Formula; Symmetry; Case; Functional; Remark; Result
monoclinic HfO2; P21/c; Sc_Hf-H_i pair, most stable configuration of each charge state; HSEsol; not checked against measurements; "relaxation volume (charge 0) -0.1 Å³; slope of the formation energy with tensile biaxial strain in the (001) plane (charge 0) -33 meV/%; slope of the formation energy with tensile strain under uniaxial stress along [100] (charge 0) -19 meV/%"
B and Y co-doped wurtzite AlN (8.33% and 8.33% of cation sites, respectively); -; σ = 0, Al40B4Y4N48 SQS (one configuration), lowest path found for P reversal of 48 f.u., no constraint on the path; DFT-LDA; not checked against measurements; switching barrier 72.6 meV per formula unit
W substituting for Ir at the coincidence interface of IrAl(110) with O-terminated α-quartz SiO2(0001); -; most stable site, one solute atom per 1.27 nm², matched at 10:6 surface cells, rotated by 0°, SiO2 strained by 1.4% and -0.6%; r2SCAN meta-GGA; "an idealized interface, with no sites tried inside the SiO2; the partner has distorted; the host has moments that may be an artifact"; "shortest W-Ir distance from the solute 2.55 Å; shortest W-Al distance from the solute 3.01 Å; shortest W-O distance from the solute 3.13 Å; Bader charge of the W solute 1.21 e; Voronoi volume of the W solute 17.1 Å³"
the reaction Ni(iPr-dad)2* → Ni(CH3CH(CH3)NCHCHNC(CH3)CH3)(iPr-dad)* + H* on Ni/Si-terminated NiSi(111) precovered with 3.9 Cl per nm²; -; 1.54 nm² cell, iPr-dad: 1,4-diisopropyl-1,4-diazabutadiene; harmonic transition-state theory on RPBE//rev-vdW-DF2; "the layer rearranges into a higher form than its reference, and a lower one may exist; the search may have missed a lower arrangement of the layer; any barrier to entering the layer is left out; may be too fast, as any rise to the separated fragments isn't counted"; log10 of the reaction probability per collision from the gas (300 °C, if the layer doesn't block it) -21.3
amorphous In-Ga-Zn oxide (In:Ga:Zn = 3:2:1); -; "Ga atom (bonded to 4 O; 2.76 Å from the defect) at an O vacancy holding two H (charge +2; as one H on metal and a hydroxyl; the missing O was bonded to 2 In and 1 Ga; nearest metals In at 2.0 Å, In at 2.1 Å, Ga at 2.8 Å, Ga at 3.0 Å and Ga at 3.4 Å)"; HSE06 on r2SCAN geometries; "such values missed their lab check; a learned potential made the glass"; quadrupole coupling C_Q of ⁷¹Ga 13.2 MHz
Si; -; Pt_Si-Se_Si pair, net charge 0, S = 1 spin state, roughly trigonal (C_3v); r2SCAN on HSE06 geometries; "the ground state is unsure; sensitive to the k-mesh"; "net spin on all the Pt atoms 0.45 electrons; net spin on all the Se atoms 0.03 electrons; net spin on all the Si atoms 1.52 electrons"
wurtzite ZnO; P63mc; N on O's site next to Na on Zn's site, charge +2, spin 1, about C1 symmetry; DD-PBE0 on HSE06 geometries; "such values missed their lab check; not corrected for spin contamination; values under 150 MHz may be the supercell's"; "zero-field splitting D (spin-spin part only) 33740 MHz; size of the zero-field splitting E (spin-spin part only) 36 MHz"
crystalline ZnTe (F-43m) containing 6.25 Sb_Te impurities per hundred Te sites (1.1×10²¹ cm⁻³); -; neutral dopant repeated periodically, cell clamped at the dopant-free r2SCAN+rVV10 lattice, SO coupling ignored; HSE06 on r2SCAN geometries; not checked against measurements; "spectral weight kept by the unfolded band (at the Fermi surface) 67 %; share of the band on Sb (at the Fermi surface) 20 %; share of the band on the replaced atom before doping (at the Fermi surface) 5.3 %"